{"compound": "trigonal Mo₂S₃Te", "space_group": "P3m1, #156", "system": "[0001] axis strained uniaxially by +3%", "method": "PBE+D3(BJ)", "mean lateral strain ε_lat [%]": -0.122}
{"compound": "MgAl2CGe", "space_group": "P3m1", "system": "+1.2% uniaxial strain along [0001]", "method": "r2SCAN meta-GGA", "mean lateral strain ε_lat [%]": -0.230}
{"compound": "trigonal CrN₃NbTi", "space_group": "P3̄m1, #164", "system": "[0001] axis strained uniaxially by +2.4%", "method": "DFT (PBEsol)", "mean lateral strain ε_lat [%]": -0.765}
{"compound": "Mn3Fe3GaSi", "space_group": "R3m", "system": "+1.5% uniaxial strain along [0001]", "method": "DFT (PBE)", "remark": "doubtful", "mean lateral strain ε_lat [%]": -0.248}
{"compound": "WMo3Te8", "space_group": "P-6m2", "system": "+3% uniaxial strain along [1-100]", "method": "rVV10", "mean lateral strain ε_lat [%]": -0.664}
{"compound": "trigonal Al₂BInP₄", "space_group": "P3m1, #156", "system": "[0001] axis strained uniaxially by -0.75%", "method": "r2SCAN meta-GGA", "mean lateral strain ε_lat [%]": 0.175}
{"compound": "rutile VO2", "space_group": "P42/mnm", "system": "-0.5% uniaxial strain along [001]", "method": "DFT (PBEsol)", "mean lateral strain ε_lat [%]": 0.132}
{"compound": "δ-tungsten mononitride", "space_group": "P6̄m2, #187", "system": "[11̄00] axis strained uniaxially by +2.4%", "method": "DFT (PBE)", "mean lateral strain ε_lat [%]": -0.557}
{"compound": "hexagonal C₃Mo₂W", "space_group": "P6̄m2, #187", "system": "[11̄00] axis strained uniaxially by +1%", "method": "r2SCAN meta-GGA", "mean lateral strain ε_lat [%]": -0.201}
{"compound": "rhombohedral GeMg₂O₆Ti", "space_group": "R3, #146", "system": "[0001] axis strained uniaxially by -0.5%", "method": "DFT-LDA", "mean lateral strain ε_lat [%]": 0.102}
{"compound": "Ga2TeSe", "space_group": "P-3m1", "system": "+0.75% uniaxial strain along [1-100]", "method": "PBE+D3(BJ)", "mean lateral strain ε_lat [%]": -0.169}
{"compound": "8H-SiC", "space_group": "P63mc", "system": "-4.5% uniaxial strain along [0001]", "method": "r2SCAN meta-GGA", "mean lateral strain ε_lat [%]": 0.463}
{"compound": "hexagonal perovskite rubidium nickel trichloride", "system": "[0001] axis strained uniaxially by -1%", "method": "r2SCAN meta-GGA", "mean lateral strain ε_lat [%]": 0.183}
{"compound": "Nb2CN", "space_group": "P3m1", "system": "+2.4% uniaxial strain along [1-100]", "method": "DFT (PBEsol)", "mean lateral strain ε_lat [%]": -1.035}
{"compound": "BaPbSn2O6", "space_group": "P4/mmm", "system": "+0.8% uniaxial strain along [110]", "method": "r2SCAN meta-GGA", "mean lateral strain ε_lat [%]": -0.198}
{"compound": "trigonal NbS₂Te₂W", "space_group": "P3m1, #156", "system": "[112̄0] axis strained uniaxially by -3%", "method": "PBE+D3(BJ)", "mean lateral strain ε_lat [%]": 0.658}